Computed values

According to PBE+D3(BJ), Ti-site Sc (Sc(Ti)) in 1T-titanium disulfide (biaxial ε∥ = +3% on (0001), 11.1% Sc) has an a-axis length of 3.458 Å, a c-axis lattice parameter of 5.425 Å, an avg. dopant–NN distance (6 neighbors) of 2.530 Å and a lattice volume change on a per-atom basis of -0.433 %.